Calculated properties

Formula & Symmetry & System & Theory & Remark & Average Poisson strain [%] \\
\hline
HfZr2NbN4 & R3m & -0.75% uniaxial strain along [0001] & PBEsol & - & 0.239 \\
Mn2NiCuSb2 & R3m & +0.8% uniaxial strain along [0001] & PBEsol & - & -0.225 \\
stannite Cu$_{2}$ZnSnS$_{4}$ & - & uniaxial strain ∥ [001]: -0.8% & r2SCAN & - & 0.300 \\
Sc2O2Te & I4/mmm & +1% uniaxial strain along [001] & PBE & - & -0.136 \\
BaCuGaP2 & I-4m2 & +0.5% uniaxial strain along [100] & PBEsol & doubtful & -0.143 \\
hexagonal HfB$_{2}$ & - & uniaxial strain ∥ [0001]: +1.5% & PBEsol & - & -0.279 \\
ordered ZnS$_{0.875}$Se$_{0.125}$ & P3m1, trigonal & uniaxial strain ∥ [0001]: +1% & LDA & - & -0.245 \\
wurtzite CdSe & - & uniaxial strain ∥ [0001]: -2% & PBEsol & - & 0.651 \\
ordered Ga$_{1.5}$Al$_{0.5}$O$_{3}$ & R3, rhombohedral & uniaxial strain ∥ [0001]: -0.75% & PBEsol & - & 0.172 \\
HfTa3C2N2 & P3m1 & -2.4% uniaxial strain along [0001] & PBE & - & 0.730 \\
CoAg & R$\bar{3}$m, rhombohedral & uniaxial strain ∥ [0001]: +0.75% & PBEsol & - & -0.164 \\
BaZrO$_{2}$ & R3m, rhombohedral & uniaxial strain ∥ [0001]: -2% & PBE & - & 0.287 \\
RhCuAl4 & I422 & +2% uniaxial strain along [110] & PBE & - & -0.613 \\
BaPbZr$_{2}$O$_{6}$ & P4/mmm, tetragonal & uniaxial strain ∥ [001]: +0.8% & PBEsol & - & -0.169 \\
MnCoNi$_{6}$ & P4/mmm, tetragonal & uniaxial strain ∥ [110]: -2% & PBEsol & - & 0.536 \\
SrAl$_{2}$Si$_{2}$ & P$\bar{3}$m1, trigonal & uniaxial strain ∥ [0001]: -1% & PBEsol & - & 0.180 \\
ordered ZnS$_{0.625}$Se$_{0.375}$ & P3m1, trigonal & uniaxial strain ∥ [1$\bar{1}$00]: +1% & r2SCAN & - & -0.271 \\
InBSb$_{2}$ & P$\bar{4}$m2, tetragonal & uniaxial strain ∥ [001]: +1.5% & r2SCAN & - & -0.476 \\
Nb$_{2}$CN & P3m1, trigonal & uniaxial strain ∥ [1$\bar{1}$00]: -3% & PBE & - & 1.167 \\
CsTlTiF6 & P3m1 & -2% uniaxial strain along [11-20] & PBEsol & - & 0.938 \\
ordered Ge$_{0.75}$Sn$_{0.25}$ & P$\bar{4}$m2, tetragonal & uniaxial strain ∥ [110]: -2.4% & PBE & - & 0.731 \\
ZrNiCu & P$\bar{6}$2m, hexagonal & uniaxial strain ∥ [1$\bar{1}$00]: -0.75% & PBE & - & 0.315 \\
Mn3Ir & P63/mmc & +4.5% uniaxial strain along [1-100] & PBE & - & -1.148 \\
MoNbN$_{2}$ & P$\bar{6}$m2, hexagonal & uniaxial strain ∥ [0001]: -0.8% & PBE & - & 0.188 \\
TaVMoC$_{2}$ & R3m, rhombohedral & uniaxial strain ∥ [1$\bar{1}$00]: +4.5% & r2SCAN & - & -1.077 \\
Ga3V3N8 & P-6 & -1.5% uniaxial strain along [0001] & PBEsol & - & 0.464 \\
ordered Ga$_{0.75}$Al$_{0.25}$N & P3m1, trigonal & uniaxial strain ∥ [0001]: +1% & PBE & - & -0.174 \\
AuCuSnBi & P2/m, monoclinic & uniaxial strain ∥ [010]: -0.8% & PBE & doubtful & 0.338 \\
LiFe2ZnAs2 & P4mm & +2% uniaxial strain along [001] & PBE & - & -0.472 \\
ordered Hf$_{0.5}$Zr$_{0.5}$N & P$\bar{6}$m2, hexagonal & uniaxial strain ∥ [0001]: +3.6% & PBE & - & -0.630 \\
Ru$_{4}$Ir$_{3}$ & P3m1, trigonal & uniaxial strain ∥ [11$\bar{2}$0]: -1.5% & PBEsol & - & 0.363 \\
W$_{6}$AlSiC$_{4}$ & P$\bar{6}$m2, hexagonal & uniaxial strain ∥ [1$\bar{1}$00]: +2% & PBEsol & - & -0.615 \\